Calculations on ordered MgSe0.5S0.5 (P-4m2) with DFT (r2SCAN) (remark: signs depend on the cell's orientation) yield a piezoelectric charge coefficient d15 of 9.1 pC/N and a piezoelectric charge coefficient d31 of 4.5 pC/N.
With DFT (r2SCAN), we obtain for BaAl2GeS6 (P1) (remark: signs depend on the cell's orientation) a piezoelectric charge coefficient d11 of 1.0 pC/N, a piezoelectric charge coefficient d12 of -1.1 pC/N, a piezoelectric charge coefficient d13 of -2.6 pC/N, a piezoelectric charge coefficient d14 of 5.0 pC/N, a piezoelectric charge coefficient d15 of 27.3 pC/N and a piezoelectric charge coefficient d16 of -9.7 pC/N.
Calculations on Zn3FeInO6 (R3m) with r2SCAN+U and HSE06 (remark: signs depend on the cell's orientation) yield a piezoelectric charge coefficient d15 of -2.2 pC/N, a piezoelectric charge coefficient d22 of 1.3 pC/N, a piezoelectric charge coefficient d31 of -0.9 pC/N and a piezoelectric charge coefficient d33 of 2.4 pC/N.